Computed values

Formula, System, Functional, Remark, Result
"free-standing (001)-oriented anatase TiO2 film (I41/amd, 6 cation layers thick)", "(2×2) cell, 3 H2O(ads)/57 Å² on each side", one-shot HSE06 on r2SCAN+rVV10 orbitals and geometries, the same calculation in r2SCAN+rVV10 missed its lab check, "surface energy σ (mean of both faces, relative to the crystal and free H2O at 0 K) 0.2 J/m2; binding energy per adsorbed H2O relative to the pristine film (negative for favorable binding) -1.030 eV"
amorphous InGaZnO4 cooled from the melt at 3 K/ps, "24 Ga atoms, melt-quench model no. 1, without defects", HSE06 on r2SCAN geometries, such values missed their lab check; a learned potential made the glass, mean absolute C_Q(⁷¹Ga) (all sites) 17.0 MHz; mean gallium-71 quadrupolar coupling magnitude C_Q for the 15 atoms with 4 oxygen nearest neighbours 19.5 MHz; mean gallium-71 quadrupolar coupling magnitude C_Q for the 9 atoms with 5 oxygen nearest neighbours 12.9 MHz
formation of the OsO2F2⁺/O⁻ ion pair in electron collisions with free OsO3F2 molecules, -, B2GP-PLYP-D3(BJ)//ωB97X-D3(BJ), not checked against measurements, thermochemical onset at 0 K 12.89 eV
the reaction Ti(NH)F2* → Ti(NH)F* + F* on N/Ti-terminated TiN(100), -, harmonic transition-state theory on optB88-vdW//rev-vdW-DF2, the same calculation in rev-vdW-DF2 missed its lab check on barriers, "log10 of the rate constant of the forward reaction in s⁻¹ at 200 °C -5.9; log10 of the rate constant of the forward reaction in s⁻¹ at 300 °C -2.6; log10 of the rate constant of the forward reaction in s⁻¹ at 400 °C -0.4; log10 of the reverse rate coefficient in s⁻¹ per surface site at 300 °C, for unit coverages of the reacting species 4.7"